Simulation summary

At the r²SCAN-D4//ωB97X-D3(BJ) level, the gas-phase protolysis Pt(MeCp)(CH3)3 + HI → Pt(MeCp)(CH3)2I + CH4 (remark: the same calculation in ωB97M-V missed its lab check on transition metals' reaction enthalpies) shows a reaction enthalpy at 298 K of -118.7 kJ/mol.
According to CCSD(T)//ωB97X-D3(BJ), the reaction YCl3(g) + Si2H6(g) → Y(SiH3)Cl2(g) + SiH3Cl(g) (remark: not checked against measurements) has a reaction enthalpy at 298 K of 140.5 kJ/mol.
At the ωB97M-V//ωB97X-D3(BJ) level, the gas-phase conversion of RhH(CO)4 to Rh(HCOO)(CO)4 via protonolysis by HCOOH with release of H2 (remark: this method missed its lab check on transition metals' reaction enthalpies) shows a reaction enthalpy at 298 K of 48.0 kJ/mol, a Gibbs energy of reaction at 100 °C and 1 bar of 62.7 kJ/mol, a Gibbs energy of reaction at 200 °C and 1 bar of 66.6 kJ/mol, a Gibbs energy of reaction at 300 °C and 1 bar of 70.2 kJ/mol and a Gibbs energy of reaction at 400 °C and 1 bar of 73.6 kJ/mol.
At the ωB97M-V//ωB97X-D3(BJ) level, the gas-phase reaction Hf(N(CH3)2)3Cp + SiH3OH → Hf(N(CH3)2)3(OSiH3) + CpH (second reactant: a molecular model of a lone silanol, in its smallest model; surface modeled: silica) (remark: not checked against measurements) shows a reaction enthalpy at 298 K of -13.0 kJ/mol, a Gibbs energy of reaction at 100 °C and 1 bar of -23.9 kJ/mol, a Gibbs energy of reaction at 200 °C and 1 bar of -25.5 kJ/mol, a Gibbs energy of reaction at 300 °C and 1 bar of -26.7 kJ/mol and a Gibbs energy of reaction at 400 °C and 1 bar of -27.6 kJ/mol.